DFT results

crystal	space group	method	remark	formation energy referenced to the Pbam phases of Cd₂SnO₄ and Mg₂SnO₄ [meV per atom]
monoclinic MgCd₃Sn₂O₈	Pm	WC	doubtful: it includes the strain energy of another functional's geometry	10.82